Simulation summary

O(N) (site 1 of 2) in Ca1 N2 Si1 (#33) (substituted fraction x = 1/16) was studied in HSE06, where its theoretical max. energy gap near E_F equals 4.419 eV and its theoretical gap between the highest occupied and lowest unoccupied levels equals 0.000 eV. Measurements on undoped Ca1 N2 Si1 (orthorhombic, Pbca) find an optical gap of 4.16 eV (powder, diffuse reflection spectrum).